Computed values

| formula | system | theory | remark | result |
|---|---|---|---|---|
| MoO₂I₂* dissociation to MoO₂I* + I* on H/Mo(321) with 10.8 H atoms/nm² | supercell area of 1.11 nm² | rev-vdW-DF2 | the layer rearranges into a higher form than its reference, and a lower one may exist | length of the breaking Mo-I bond in the transition state 3.27 Å; ν‡ (magnitude of the imaginary frequency, fixed slab) 35 1/cm; Bader charge on the adsorbate in the transition state (net) -2.06 e; change in forward activation energy on including zero-point energy -0.01 eV |
| reaction of adsorbed MoI₄ with adsorbed SiCl₃ to adsorbed MoI₃ and adsorbed SiCl₃I on Mo/Si-terminated tetragonal MoSi₂(110) | - | rev-vdW-DF2 | - | length of the breaking Mo-I bond in the transition state 3.68 Å; length of the forming I-Si bond in the transition state 2.93 Å; ν‡ (magnitude of the imaginary frequency, fixed slab) 37 1/cm; Bader charge on the adsorbate in the transition state (net) -1.27 e; change in forward activation energy on including zero-point energy -0.01 eV |